DFT results

We ran DFT (r2SCAN) on AlB2N3 [P63mc] and found that its minimum optical phonon frequency ω_min at the Γ point (imaginary modes negative) is 130.0 cm⁻¹, its lattice thermal conductivity at 300 K, averaged over x, y and z is 87.11 W/(m K), its κ_L (⊥ c, 300 K) is 100.5 W/(m K), its c-axis lattice thermal conductivity at 300 K is 60.34 W/(m K) and its mean phonon thermal conductivity κ_ph at 300 K, excluding phonon-isotope scattering is 92.08 W/(m K).
We ran DFT-PBEsol on SrRuTeO6 [P312] (-0.8% uniaxial strain along [0001]) and found that its minimum optical phonon frequency ω_min at the Γ point (imaginary modes negative) is 127.5 cm⁻¹.